Simulation summary

DD-r2SCANH with spin-orbit coupling predicts that Ga2Si3O9 [#193] has a theoretical electronic band gap of 5.72 eV.